Within r2SCAN meta-GGA, LiNiO<sub>2</sub> [#5] is found to have an average volume per atom of 8.2 Å³/atom.